Simulation summary

With r2SCAN meta-GGA, we obtain for a (10-10)-oriented surface of BaRuV2O8 (space group P-3m1) (4.8 Å thick layer) (remark: doubtful: the gap is so narrow that the bands may be crossed or inverted) a calculated bandgap of 0.03 eV.